Compound; Symmetry; System; Theory; Remark; Result
wurtzite AlN with Sc on 25% of the cation sites; -; (0001) film at +1% biaxial strain, one quasi-random Al36Sc12N48 cell; LDA; the same calculation in HSE06 missed its lab check; computed E_g (counting any defect levels) 3.1 eV
diamond cubic Si; #227; Au interstitial, spin-polarized, total moment 0 μB at charge state +1 and 1 μB at charge state 0; HISS; "one charge is never the lowest (negative U); one vibration describes it poorly; from an extrapolated curve; such barriers missed their lab check, and real ones can be far lower"; "classical thermal barrier for electron capture from the 1D configuration-coordinate model, starting charge state +1 0.00 eV; Marcus barrier for electron capture in charge state +1 0.00 eV"
Ga and La co-doped wurtzite AlN (4.17% and 4.17% of cation sites, respectively); -; no applied stress, one SQS realization with cell contents Al44Ga2La2N48, uniformly poled (one domain); HSE06; not checked against measurements; "e33 1.50 C/m2; e31 -0.58 C/m2; e15 -0.42 C/m2; e31,eff of a substrate-clamped thin film -1.04 C/m2"
gas-phase dissociative electron attachment e⁻ + Mo(NtBu)2Me → Mo(NtBu)Me + NtBu⁻; -; -; B2GP-PLYP-D3(BJ)//ωB97X-D3(BJ); "not checked against measurements; the double hybrid and the other functionals disagree"; thermochemical onset at 0 K 5.10 eV
(CH3)3CN adsorbed on O-precovered Mo(110) with 9.1 O atoms per nm²; -; surface cell area 1.75 nm²; r2SCAN+rVV10//rev-vdW-DF2; the same calculation in rev-vdW-DF2 missed its lab check on clean surfaces; E_form (ref. CH4(g), NH3(g), H2(g)) 1.26 eV
As_2O≡Ga• centre near the interface of Al2O3 on cation-terminated In0.5Ga0.5As(001); -; 0.5 Å into the In0.5Ga0.5As from interface 1, the upper cation-terminated (001) face of In0.5Ga0.5As against Al2O3, total charge 0, reaction: Ga-H → bare Ga + H in a nearby bond; r2SCAN; "one path at one site in one model; the bonds that change differ from those named; the products have a lower arrangement; only H's modes are counted; not checked against measurements"; "ZPE correction to the forward barrier (H) -0.056 eV; ΔZPE of the forward barrier for D -0.040 eV; change in reverse barrier height due to zero-point energy, H case -0.049 eV; ΔZPE‡_rev (D) -0.034 eV; reaction ZPE change, products minus reactants, with ¹H -0.008 eV; ZPE(final state) − ZPE(initial state), D isotope -0.005 eV"
polar orthorhombic (Pca21) HfO2 with Sr on 3.12% of the cation sites and compensating vacancies on 1.56% of the O sites; -; (001) film at +3% biaxial strain, one quasi-random Hf31SrO63 cell, uniform polarization reversal with oxygen crossing the cation planes, through Pbcm; LDA; "the same calculation in r2SCAN+rVV10 missed its lab check; real films switch at far lower fields"; "intrinsic coercive field for forward switching, from the steepest slope of the energy path 16.5 MV/cm; theoretical intrinsic coercivity from the steepest slope of the polarization-reversal path, backward 16.5 MV/cm"
CH3NH* decomposition to CH3N* + H* over Mo/N-terminated β-Mo2N(001); -; -; rev-vdW-DF2; -; "breaking N-H bond distance at the TS 1.34 Å; modulus of the imaginary harmonic frequency of the transition structure on a rigid slab 988 cm^-1; net QTAIM charge on the adsorbate in the transition state -0.74 e; ZPE correction to the forward barrier -0.16 eV"
reaction Ta(N(CH3)2)2N* + H* → Ta(N(CH3)2)N* + HN(CH3)2* on N-terminated ε-TaN(10-11); -; -; optB88-vdW//rev-vdW-DF2; "the same calculation in rev-vdW-DF2 missed its lab check; the saddle is only one stage's, and another may be higher; DFT didn't follow the whole path"; transition-state energy relative to the separately adsorbed reactants 2.29 eV
amorphous 4:1:1 indium-gallium-zinc oxide; -; "O atom (neighbours In at 2.10 Å (which has 5 O), In at 2.12 Å (5 O), In at 2.20 Å (5 O); 5.63 Å from the defect) at an O vacancy holding one H (charge 0; as H on metal; the missing O was bonded to 2 In, 1 Ga and 1 Zn; nearest metals Zn at 2.0 Å, In at 2.3 Å, In at 2.3 Å, Ga at 2.3 Å and Ga at 3.3 Å)"; r2SCAN; "not checked against measurements; a learned potential made the glass; it may ionize in a larger cell; this form is never the stable one in HSE06"; "¹⁷O a_iso -60.7 MHz; principal ¹⁷O HFCC (smallest in magnitude) -52.4 MHz; intermediate-magnitude principal component of the oxygen-17 hyperfine interaction -52.6 MHz; principal ¹⁷O HFCC (largest in magnitude) -77.2 MHz"
glassy InGaZnO4; -; "O atom (bonded to 1 Ga and 2 Zn; 3.00 Å from the defect) at interstitial H (charge -1; as H on metal; nearest metals Zn at 1.7 Å, Ga at 1.7 Å, Zn at 2.7 Å, Ga at 3.2 Å and Ga at 3.2 Å)"; r2SCAN; "not checked against measurements; a learned potential made the glass; usually not the lowest form at this charge; without the cell's charged background, about 0.2 eV higher per unit of positive charge; with the core hole its sign may differ"; "initial-state O 1s core-level shift (CLS) from the mean O binding energy in the defect-free film -0.05 eV; O 1s binding energy shift in the initial-state approximation, relative to the same atom without the defect -0.19 eV"
Ca-doped, O-deficient tetragonal HfO2 (P42/nmc) with Ca on 3.12% of cation sites and compensating vacancies on 1.56% of O sites; -; in-plane lattice fixed to the polar phase's (001) plane at -1% biaxial strain, most stable orientation of this phase, one Hf31CaO63 special quasirandom structure; r2SCAN; "the same calculation in r2SCAN+rVV10 missed its lab check; the tetragonal cell has distorted in this method"; energy difference from the polar Pca2_1 film, E − E_film(Pca2_1) 56.0 meV per formula unit
Ta; Im-3m; Si on Ta's site; PBEsol; this method missed its lab check; "relaxation volume -4.5 Å^3; rate of change of formation energy with (110) in-plane biaxial tensile strain 56 meV/%; strain coefficient of the formation energy for uniaxial stress along [100], tension positive 15 meV/%"
Ge(001)-(2×1):H surface, apart from the reacting sites; -; reaction Si2H6(g) → Si2H5* + H* (dissociative adsorption) at the two atoms of one dimer (bare Ge and bare Ge), 2.56 nm² surface cell; RPBE//r2SCAN+rVV10; r2SCAN+rVV10 missed its lab check on barriers; "transition-state energy relative to the adsorbed state 0.40 eV; transition-state energy relative to the separated reactants 0.67 eV; activation energy of the reverse reaction 1.57 eV; ΔE‡_overall, largest rise from any state to a subsequent one 0.67 eV"
HfN; Fm-3m; Ru on Hf's site at the coherent twin boundary through the cations on (111); PBEsol on r2SCAN geometries; "not checked against measurements; the reference site may not be converged; a lower structure may be missing"; segregation energy at the site closest to the fault plane (negative = bound) -0.358 eV
Σ5 (001) twist grain boundary in fcc Rh; -; -; r2SCAN; -; minimum Rh-Rh internuclear distance 2.46 Å